With TM, we obtain for the Sn_Ga defect (site 1 of 8) in Ga8TeSe4S3 in P3m1 (sublattice concentration 1/24) (remark: doubtful) a total magnetization of the cell of 0.250 μ_B and a maximum spin magnetic moment on a single atom of 0.057 μ_B.

Calculations on the Si_N defect (site 1 of 3) in InAl5N3P3 in P3m1 (sublattice concentration 1/12) with HSE yield a substitutional energy of 3.99 eV.

Calculations on MgLaZnIn2 in I-4m2 with GGA-PBEsol yield a DOS near E_F (about ±0.4 eV) of 0.364 states/eV per atom.

Calculations on the Ag_V defect in A15 V3Pd (sublattice concentration 1/24) with r²SCAN yield a substitutional energy of 1.06 eV.

With N12-SX, we obtain for the (100) surface of Na3LiWO5 in P-1 (10.4 Å film) an IP of 4.20 eV.

Calculations on the neutral Mg_Ca defect in Rb2CaMgSb2 in P-4m2 (periodic cell with 24 atoms) with GW (G0W0@HSE06) yield a computed largest energy gap near the Fermi level of 1.986 eV and a computed occupied-unoccupied gap of 1.986 eV.

With HISS+SOC, we obtain for the (1 1 0) surface of ScTiIrNi in F-43m (4.4 Å thick film) a DOS near E_F (about ±0.2 eV) of 0.690 states/eV per atom.

Calculations on the Se_O defect (next to 2 Cu) in Sr2CuO3 in Immm (sublattice concentration 1/15) with HISS (remark: doubtful: the cells may differ in a second way, such as a distortion that only some of them made, so their differences needn't come from the stated change) yield a DOS near E_F (about ±0.4 eV) of 0.101 states/eV per atom.

With r²SCAN, we obtain for the Ir_Co defect in TiCoNiZn in F-43m (sublattice concentration 1/8) a DOS near E_F (about ±0.4 eV) of 0.412 states/eV per atom and a spin polarization P close to the Fermi level of 50.72 %.

With GGA-PBEsol, we obtain for Cu substituting for Ni in Y3Pt2Ni in P4/mmm (25% Cu) (remark: doubtful: the k-mesh, or the interpolation on it, may be too coarse) a DOS near E_F (about ±0.4 eV) of 0.632 states/eV per atom.

With r²SCAN, we obtain for the (100) surface of Pd5Sn in C2/m (16.5 Å film) a specific surface energy of 1.59 J/m².

With HSE, we obtain for the neutral V_Sc defect in ScRu2P2 in I4/mmm (periodic cell with 25 atoms) a DOS near E_F (about ±0.4 eV) of 0.281 states/eV per atom.

With GGA-PBEsol, we obtain for Y4RuCu3 in P4/mmm a wavenumber of the lowest-lying optical phonon at the Brillouin zone centre (negative if imaginary) of 55.13 cm^-1.

Calculations on Zr2TiN in P63/mmc with r²SCAN+D3(BJ) yield a DOS near E_F (about ±0.2 eV) of 0.767 states/eV per atom.

With r²SCAN, we obtain for the (110) surface of Cs2MnBr6 in Fm-3m (11.2 Å film) an electron affinity χ of 5.87 eV.

Calculations on the neutral V_Al defect (next to 8 Al and 4 Mo) in Mo4NiCuAl10 in Pmmm (periodic cell with 32 atoms) with GGA-PBEsol yield a DOS near E_F (about ±0.4 eV) of 0.633 states/eV per atom, a spin polarization P close to the Fermi level of -17.00 %, a total magnetization of the cell of 2.613 μ_B and a maximum spin magnetic moment on a single atom of 0.588 μ_B.